Simulation summary

1. sixfold-coordinated site on GaF3(01-12), ligand transfer F* + SiHCl(CH3)2 → Cl* + SiHF(CH3)2, which hands Cl to a top Ga atom (originally bonded to 6 F), in-plane supercell area: 2.01 nm2: RPBE//r2SCAN+rVV10 (remark: not checked against measurements) most strongly bound state energy found, relative to the isolated reactants -0.82 eV, reaction energy from the most strongly bound state found to the separated products 0.36 eV
2. silicon-doped γ-InSe, R3m, with Si substituting for 6.25% of the In atoms (1.1×10²¹ /cm³), bulk, supercell with neutral dopants, site next to 3 Se and 1 In in the upper (+z) half-layer, fixed undoped r2SCAN+rVV10 lattice, Wyckoff site symmetry 3m, spin-orbit coupling omitted: r2SCAN on r2SCAN+rVV10 geometries (remark: not checked against measurements) calculated undoped host band gap 0.810 eV